Calculations on Pt$_{7}$Cr in Fm$\bar{3}$m with r²SCAN yield a nearest neighbours (Cr–Pt) of 2.78 Å and a nearest neighbours (Pt–Pt) of 2.78 Å.

With r²SCAN+U+rVV10, we obtain for C2H9CoNO7P2 in P-1, #2 an elastic constant (C11) of 118 GPa, an elastic constant (C12) of 29.3 GPa, an elastic constant (C13) of 25.2 GPa, an elastic constant (C22) of 104 GPa, an elastic constant (C23) of 13.6 GPa and an elastic constant (C33) of 59.7 GPa.

Calculations on C3H4EuN4O3 in P2_1/c, #14 with r²SCAN+rVV10 shifted to the HSE06 gap yield a refractive index at long wavelengths of 1.67, an electronic permittivity of 2.77, a refractive index at 589 nm of 1.70, a birefringence at long wavelengths of 0.241, a birefringence at 589 nm of 0.245 and a Abbe number of 21.

With r²SCAN, we obtain for MnCmOTe$_{2}$ in C2/m a net moment of 4.12 μB per formula unit, a magnetisation of 0.42 T and a spin polarisation at Fermi level of 68 %.

With r²SCAN, we obtain for Ag2Ga3 in Fdd2 an interband ε2 (0.5 eV) of 136, an interband ε2 (0.75 eV) of 106, an interband ε2 (1 eV) of 76, an interband ε2 (1.25 eV) of 52, an interband ε2 (1.5 eV) of 39 and an interband ε2 (2 eV) of 26.

With HSE06, we obtain for MoZr$_{2}$O$_{6}$ in P$\bar{1}$ a computed band gap of 1.77 eV.

Calculations on InSiSe$_{3}$ in C2/m with r²SCAN+rVV10 shifted to the HSE06 gap yield a refractive index at long wavelengths of 2.84, an electronic permittivity of 8.09, a refractive index at 589 nm of 3.21, a birefringence at long wavelengths of 0.043, a birefringence at 589 nm of 0.195 and an onset of direct absorption at 1 per μm of 1.71 eV.

Calculations on CoFe$_{5}$ in P2/m with r²SCAN yield a formation energy of -0.07 eV/atom.

With r²SCAN, we obtain for SnGaRb in P6$_{3}$/mmc a states at Fermi level with spin-orbit coupling of 0.006 per eV per atom.

With HSE06, we obtain for Ta2O3(SeO3)2 in P21/c a computed band gap of 4.66 eV.

Calculations on WMo3Se4S4 in P3m1 with r²SCAN+rVV10 yield a bulk modulus of 55 GPa.

Calculations on ZnFe$_{14}$Cr in Cmmm with r²SCAN yield a magnetisation of 2.05 T and a spin polarisation at Fermi level of -21 %.

With r²SCAN, we obtain for IrZn2Ga in P63/mmc a shear modulus of 44.9 GPa, a Young's modulus of 122 GPa, a Poisson ratio of 0.36, a density of 10.6 g/cm³, a hydrostatic bulk modulus of 141 GPa and a universal anisotropy index of 0.17.

Calculations on Ru2HfSn in P4/mmm with r²SCAN yield a states at the Fermi level of 0.052 per eV per atom.

Calculations on GaZnNi$_{2}$Sc$_{4}$ in R$\bar{3}$m with r²SCAN yield a mean Bader charge (Sc) of 1.48 e, a mean Bader charge (Ni) of -1.59 e, a mean Bader charge (Zn) of -1.28 e and a mean Bader charge (Ga) of -1.46 e.

With r²SCAN, we obtain for MnSrN$_{3}$ in Cmcm an interband ε2 (0.5 eV) of 23, an interband ε2 (0.75 eV) of 22, an interband ε2 (1 eV) of 10, an interband ε2 (1.25 eV) of 14, an interband ε2 (1.5 eV) of 13 and an interband ε2 (2 eV) of 15.